## reaction Ru(acac)2(CO)2* + O* → Ru(acac)(CO)2* + CH3C(O)2CHC(CH3)O* on Ru(10-15), acac: acetylacetonate
harmonic transition-state theory on RPBE//rev-vdW-DF2 results
remark: a much lower path may exist; DFT didn't follow the whole path
base-10 logarithm of the per-site forward rate constant in s⁻¹ at 200 °C and unit coverages: -5.6
base-10 logarithm of the per-site forward rate constant in s⁻¹ at 300 °C and unit coverages: -2.4
base-10 logarithm of the per-site forward rate constant in s⁻¹ at 400 °C and unit coverages: -0.1
log10 k$_{b}$ (s⁻¹ per site, unit coverages) at 300 °C: -15.7

## the reaction CHC(C)CH* → CHCC* + CH* on Mo(111)
harmonic transition-state theory on optB88-vdW//rev-vdW-DF2 results
remark: the same calculation in rev-vdW-DF2 missed its lab check on barriers; the barrier may be too low, as DFT didn't follow the whole path
log10(k$_{f}$/s⁻¹) at 200 °C: 5.5
log10(k$_{f}$/s⁻¹) at 300 °C: 6.9
log10(k$_{f}$/s⁻¹) at 400 °C: 7.9
log10 k$_{b}$ (s⁻¹ per site, unit coverages) at 300 °C: 3.7